Simulation summary

| formula | space group | system | observed | theory | remark | calculated band gap [eV] |
|---|---|---|---|---|---|---|
| intermetallic TaAl | I4₁/amd | - | TaAl (phase not stated): band gap 0 eV (metallic, no gap) | HSE | - | 0.0 |
| Sn₃Sb₂Se₆ (10-11) | P-31m | 9.3 Å slab | - | GGA-PBEsol | - | 0.2 |
| Sb4In2Se3S5Cl2 | P1 | - | - | GGA-PBEsol | doubtful | 0.9 |
| Y₄TaN₅ (yttrium tantalum nitride) | I4 | (110) face, 10.5 Å slab | - | r²SCAN | - | 0.0 |
| Ag2HgGeSeTe3 | Cm | (010) surface, 13.3 Å film | - | r²SCAN | - | 0.8 |
| Na₂Fe₂OSe₂ | I4/mmm | - | - | HSE12s | doubtful | 2.1 |
| SnSiO₄ | P6₃mc | - | - | DFT-LDA | - | 3.0 |
| Pd₅Au₂Sb (palladium gold antimonide) | I4/mmm | (100) face, 10.2 Å slab | - | HSE | - | 0.0 |
| TaAlCo3Cu | R3m | - | - | r²SCAN | - | 0.0 |
| BaRuIrGe2 | I-4m2 | (100) surface, 17.1 Å film | - | HSE | - | 0.0 |
| Co2FeIn | Immm | - | - | r2SCAN+rVV10 | - | 0.0 |
| Pb2Si5Ge3O18 | Pm | - | - | HSE | - | 4.7 |
| Fe4Co3 | R-3m | (0001) surface, 5.7 Å film | - | GGA-PBEsol | - | 0.0 |
| Pd₃Te₂ (palladium telluride) | R32 | (0001) face, 5.3 Å slab | - | HISS | - | 0.0 |
| InS2 | C2/m | - | - | r2SCAN50 | - | 3.8 |
| Ti₆Al₂O (titanium aluminum oxide) | P-3m1 | (0001) face, 9.3 Å slab | - | GAM | - | 0.0 |
| double perovskite Sc₂MnNiO₆ (010) | - | 8.0 Å slab | - | HSE | not the ground state | 2.5 |
| Y₄SeS₂ (10-11) | R-3m | 6.6 Å slab | - | r²SCAN | - | 0.0 |
| La₂InGe (lanthanum indium germanide) | Amm2 | (010) face, 9.2 Å slab | - | HSE | - | 0.0 |
| intermetallic Hf₂MoRu (110) | P4/mmm | 4.6 Å slab | - | r²SCAN | - | 0.0 |
| intermetallic RuCo₂CuAl₄ (100) | I4/mmm | 7.9 Å slab | - | HSE03 | - | 0.0 |
| LaNiSnSi (lanthanum nickel tin silicide) | Cmcm | (001) face, 6.5 Å slab | - | SOGGA | - | 0.0 |
| MoCrAs₄ (molybdenum chromium arsenide) | Cm | - | - | DFT-LDA | - | 0.0 |
| TaCu5 | P4/mmm | (110) surface, 3.8 Å film | - | HSE | - | 0.0 |